Calculated properties

According to HSE06, O_i near the a-Al2O3/a-SiO2 interface (in a-Al2O3, 0.9 Å from interface 2, bonded to 4 Al when q = +2 and to 4 Al when q = -2, EF − E_VBM(a-Al2O3) = 0, O2 molecular reference) (remark: one site in one model; the defect moves or rebonds away from this site; not converged with the cell's size; not checked against measurements) has an E^f (q = +1) of 0.80 eV. According to r2SCAN+rVV10, the removal of one surface atom as GeCl2(g) on Ge(111), with one H on each top Ge atom, after replacing 7.2 H per nm² by Cl (1.25 nm² cell) (remark: not checked against measurements; an upper bound) has a lowest removal energy found among the sites, with any ligands supplied by the surface of 3.83 eV. At the PBEsol on r2SCAN+rVV10 geometries level, a freestanding rutile-type TiO2 (P42/mnm) nanosheet with (110) faces and a thickness of 6 cation layers (dopants in the second cation layer: 1 Al for Ti and 1 interstitial H in a bare 2×1 cell of 38 Å²) (remark: not checked against measurements) shows a solution energy (taking up corundum and H2O and giving off rutile TiO2) of -0.115 eV per Al and a change in vacuum-level discontinuity on dopant incorporation (surface near the dopants minus remote surface) of 0.09 eV. According to DD-RSH-CAM + a hydrogenic model with r2SCAN's band mass, a Sc-for-Cd substitution (Sc_Cd) in cadmium telluride (remark: spin-orbit coupling matters here, and is left out; less sure for a partly filled d or f shell; this method missed its lab check) has a (0/+) donor level above the valence band of 1.95 eV and a (0/+) donor level below the conduction band of 0.01 eV.